Simulation summary

the gas-phase protolysis SiBr2F2 + HF → SiBrF3 + HBr by transition-state theory with Eckart tunneling on PBE0-D3(BJ)//ωB97X-D3(BJ) (remark: the same calculation in ωB97M-V missed its lab check on rates) → log10 of the rate constant in cm³ molecule⁻¹ s⁻¹ (100 °C, high-pressure limit) -27.3, log10 of the rate constant in cm³ molecule⁻¹ s⁻¹ (200 °C, high-pressure limit) -24.3, log10 of the rate constant in cm³ molecule⁻¹ s⁻¹ (300 °C, high-pressure limit) -22.3, log10 of the rate constant in cm³ molecule⁻¹ s⁻¹ (400 °C, high-pressure limit) -20.9
reorganized amorphous InGaZnO4 surface with OH termination after HCl adsorption to a coverage of 6.9 nm⁻², removal of one surface atom as ZnCl2(g), 1.16 nm^2 surface supercell by rev-vdW-DF2//r2SCAN+rVV10 (remark: not checked against measurements; a rebuilt layer, which a real surface needn't reach; an upper bound; one patch of a glass that a learned potential made) → removal energy (at the easiest site found, with any ligands taken from the surface) 1.93 eV
HfZrO4 [Pc], N on O's site next to Sc on Hf's site, polar orthorhombic phase, Hf and Zr in alternate (001) planes, charge +3, at a 3-fold site of O, C1 symmetry, local vibrational mode: the highest of 2 by HSE06 at r2SCAN's lattice (remark: its lab check passed, but had no case like this) → harmonic wavenumber 1203 cm-1
an extra K atom in amorphous TiN, relaxed from the largest voids, mean over sites by RPBE on r2SCAN geometries (remark: the same calculation in r2SCAN missed its lab check; a learned potential made the glass; the glass settled further at some sites; an estimate, as the glass settled further at some sites; single hops understate the barrier to diffusion) → solution energy at the easiest hop's saddle (against bulk K) 5.23 eV
F-43m SiGe host with beryllium incorporated at 1.56% of the germanium lattice positions (3.7×10²⁰ cm⁻³), ordered alloy phase, periodic dopants in the neutral charge state, undoped r2SCAN lattice vectors, spin-orbit effects omitted by TASK on r2SCAN geometries (remark: the same calculation in HSE06 missed its lab check) → optical effective mass (undoped host with as many holes in rigid bands) 0.293 m_e, unscreened plasma energy (undoped host with as many holes in rigid bands) 1.86 eV
amorphous InGaO_x (In/Ga = 2/1), O atom (bonded to 2 In and 1 Ga; 3.28 Å from the defect) at an O vacancy (charge 0; the missing O was bonded to 4 In; nearest metals In at 1.6 Å, In at 2.2 Å, In at 2.2 Å, In at 2.6 Å and In at 3.6 Å) by LAK on r2SCAN geometries (remark: such values missed their lab check; a learned potential made the glass; the sign means little, as η is near 1) → quadrupole coupling C_Q of ¹⁷O 3.63 MHz
aqueous equilibrium [Ag(C2H4NO2)(H2O)3] + C2H4NO2⁻ ⇌ [Ag(C2H4NO2)2]⁻ + 3 H2O, ligand, in any protonation state: glycinate by ωB97M-V/SMD//B3LYP-D4 with no outer waters (remark: this method missed its lab check; the method's mean absolute error on like measurements is 9.3 log units) → log10 of the binding constant at 25 °C 8.7, standard Gibbs energy of reaction at 25 °C -49.6 kJ/mol
Al2O3 layer on the 4H-SiC(0001) surface, O atom (bonded to 3 Al at 1.76 to 1.89 Å; 3.9 Å from the defect's centre; 4.3 Å into the amorphous Al2O3 from the interface at the C face (000-1) of 4H-SiC) at an O vacancy (charge 0; 2.1 Å into the amorphous Al2O3 from the interface at the C face (000-1) of 4H-SiC) in a stack by HSE06 ΔSCF (remark: atoms' shifts narrowly missed their lab check; one small model of the interface) → core-level O 1s binding-energy shift (relative to the mean line inside the amorphous Al2O3 without the defect) -0.71 eV
amorphous In-Ga oxide (In:Ga = 1:1), Ga atom (bonded to 5 O at 1.87 to 2.05 Å), defect-free, quenched sample 6 by r2SCAN with semicore states (remark: such values missed their lab check; a learned potential made the glass) → quadrupole coupling C_Q of ⁷¹Ga 19.4 MHz
amorphous In-Ga oxide (In:Ga = 1:2), In atom (bonded to 5 O; 3.42 Å from the defect) at an O vacancy holding one H (charge -1; as H on metal; the missing O was bonded to 2 In and 1 Ga; nearest metals In at 1.6 Å, Ga at 1.8 Å, In at 2.5 Å, Ga at 3.1 Å and Ga at 3.3 Å) by LAK on r2SCAN geometries (remark: such values missed their lab check, which had only other elements; a learned potential made the glass; metals trap two of the electrons, and in HSE06 such forms are almost never as stable as charge +1) → quadrupole coupling C_Q of ¹¹⁵In -217 MHz
Ge(111):H, neutral Te atom on Ge's site, periodic surface cell, 1.25 nm² by r2SCAN+rVV10 (remark: includes a rearrangement of the surface) → mean length of the Te atom's bonds to the host (in the second atomic layer) 2.70 Å, mean length of the Te atom's bonds to the host (in the third atomic layer) 2.68 Å
gaseous BF3(NH3), name: amminetrifluoroboron by binary-encounter-Bethe (BEB) theory on G0W0 levels//ωB97X-D3(BJ) (remark: not checked against measurements) → electron-impact ionization rate coefficient (Maxwellian electrons, kT = 2 eV) 2.6e-17 m³/s, electron-impact ionization rate coefficient (Maxwellian electrons, kT = 3 eV) 4.1e-16 m³/s, electron-impact ionization rate coefficient (Maxwellian electrons, kT = 5 eV) 4.5e-15 m³/s, electron-impact ionization rate coefficient (Maxwellian electrons, kT = 10 eV) 3.5e-14 m³/s
bare, unpassivated (-111) surface of the monoclinic polymorph of HfO2, Si atom (in I3Si; bonded to 3 I, and to O of the surface) of reacted SiI4 (split into I3Si (on Hf and O) and I (on Hf)), θ = 0.76 nm⁻² by PBEsol ΔSCF on r2SCAN+rVV10 geometries (remark: its lab check passed, but had no case like this; other products may be lower) → core-level Si 2p3/2 binding energy (from the vacuum level of the adsorbate-free surface, calibrated to one measured line) 107.97 eV
cubic yttrium oxide, vacant O site complexed with Y-site Hf, defect charge +1, Y site with CN = 6, host d(Y–O) = 2.25–2.33 Å by r²SCAN (remark: the vacancy's electrons may be shared out unevenly) → Bader charge of O (mean over 2 atoms 2.2 Å from the defect's centre) -1.46 e, Bader charge of O (one atom 2.5 Å from the defect's centre) -1.44 e, Bader charge of O (one atom 2.7 Å from the defect's centre) -1.44 e, Bader charge of Y (mean over 2 atoms 2.8 Å from the defect's centre) 2.09 e, Bader charge of O (one atom 3.1 Å from the defect's centre) -1.43 e, Bader charge of Y (one atom 3.1 Å from the defect's centre) 2.04 e
reaction Hf(NH3)CpCl3* → Hf(NH3)CpCl2* + Cl* on Hf/N-terminated HfN(100) by optB88-vdW//rev-vdW-DF2 (remark: this method puts whole depositions too far uphill; an adsorbate's ring lies on the surface, and has nearly left its metal) → reaction energy (each species adsorbed separately) 0.59 eV
amorphous form of In2O3, O atom (neighbours In at 2.09 Å (which has 6 O), In at 2.09 Å (6 O), In at 2.11 Å (5 O); 3.87 Å from the defect) at an O vacancy holding one H (charge -1; as H on metal; the missing O was bonded to 3 In; nearest metals In at 1.7 Å, In at 1.9 Å, In at 2.2 Å, In at 3.3 Å and In at 3.7 Å) by LAK ΔSCF on r2SCAN geometries (remark: not checked against measurements; a learned potential made the glass; the structure isn't a minimum in HSE06; it may ionize in a larger cell; metals trap two of the electrons, and in HSE06 such forms are almost never as stable as charge +1; without the cell's charged background, about 0.2 eV higher per unit of positive charge) → core-level O 1s binding-energy shift (relative to its element's mean in the defect-free film) -0.55 eV
WS2 in the monolayer limit, one impact of a neutral 5 eV Cl atom, incident along the normal, aimed at a point 0.1 Å from the highest W atom, on a line that passes 1.77 Å from S at the top and 1.80 Å from S at the top, slab at 0 K, at the moment of the greatest force on the projectile by r²SCAN (remark: not checked against measurements; one trajectory, not a mean) → potential energy (relative to the slab at rest and the projectile far away) 3.57 eV
rutile germanium dioxide, Ge-site Co, charge -2, spin 3/2, about D2h symmetry, nucleus: Ge with 6 O at 1.81 to 1.93 Å, 2.84 Å from the atom with the most spin, mean of 2 alike by PBEsol on HSE06 geometries (remark: the isotropic part lacks core polarization) → isotropic ⁷³Ge hyperfine coupling a 4.39 MHz, axial ⁷³Ge hyperfine coupling b (A∥ = a + 2b) -0.08 MHz
hydroxylated α-Al2O3(0001), with 15.3 bridging OH per nm², O atom (in H2HfO2; bonded to H and Hf; one of 2 alike) of the adsorbed product of the step O-H* + O-Hf(OH)3* → (O)2Hf(OH)2* + H2O (earlier: HfCl4 binds at O-H and loses Cl as HCl, then H2O replaces the grafted group's Cl with OH, releasing HCl (three times)), coverage 0.73 per nm² by r2SCAN ΔSCF on r2SCAN+rVV10 geometries (remark: its lab check passed, but had no case like this; the product may have lower forms) → core-level O 1s binding-energy shift (relative to the substrate's own line) 1.39 eV, initial-state part of the O 1s shift (relative to the substrate's own line) 0.71 eV
elementary step Al(N(CH3)2)2* + RuCl4* → Al(N(CH3)2)2Cl* + RuCl3* on RuAl(110) with mixed Al/Ru termination by harmonic transition-state theory on RPBE//rev-vdW-DF2 → log10 of the forward rate constant in s⁻¹ (200 °C, per site at unit coverages) 7.9, log10 of the forward rate constant in s⁻¹ (300 °C, per site at unit coverages) 8.8, log10 of the forward rate constant in s⁻¹ (400 °C, per site at unit coverages) 9.5, log10 of the backward rate constant in s⁻¹ (300 °C, per site at unit coverages) 7.7
the reaction Rh(EtCp)(chd)* + O* → Rh(cyclo[CH2CHCHCHCHCH])(EtCp)* + OH* on Rh(100), chd: 1,3-cyclohexadiene by harmonic transition-state theory on r2SCAN+rVV10//rev-vdW-DF2 (remark: the same calculation in rev-vdW-DF2 missed its lab check on barriers; an adsorbate's ring lies on the surface, and has nearly left its metal) → log10 of the backward rate constant in s⁻¹ (300 °C, per site at unit coverages) -34.3
uncovered GaAs(110) surface, reaction MeOH → OMe* + H* (dissociative adsorption), periodic surface cell, 1.35 nm² by transition-state theory on HSE06-D3(BJ)//r2SCAN+rVV10 (remark: r2SCAN+rVV10 missed its lab check on barriers) → log10 of the rate constant of crossing the barrier in s⁻¹ (from the adsorbed state, 400 °C) 1.8
(2×1)-reconstructed Si(100) surface with each dimer atom capped by a single H, etch step (*Si)SiI3 → *SiI + SiI2(g) (SiI2 leaving; once the site has reacted with 2 HI), supercell cross-section 1.18 nm² by r2SCAN+rVV10 (remark: its k-points omit Γ, so the gap may be too wide; may include the relief of strain in an etched pit) → highest occupied level of the slab (after the step, with any gaseous product gone, relative to vacuum) -5.41 eV, lowest unoccupied level of the slab (after the step, with any gaseous product gone, relative to vacuum) -3.57 eV
gas-phase oxidative addition WCp2 + HBr → WHCp2Br by transition-state theory with Eckart tunneling on ωB97M-V//ωB97X-D3(BJ) (remark: this method missed its lab check on rates; needs a change of spin, so may be far slower; may be far slower at low pressure; a path in another spin may be far faster; strong spin-orbit coupling is left out) → log10 of the rate constant in cm³ molecule⁻¹ s⁻¹ (100 °C, singlet path, high-pressure limit) -17.8, log10 of the rate constant in cm³ molecule⁻¹ s⁻¹ (200 °C, singlet path, high-pressure limit) -16.9, log10 of the rate constant in cm³ molecule⁻¹ s⁻¹ (300 °C, singlet path, high-pressure limit) -16.3, log10 of the rate constant in cm³ molecule⁻¹ s⁻¹ (400 °C, singlet path, high-pressure limit) -15.8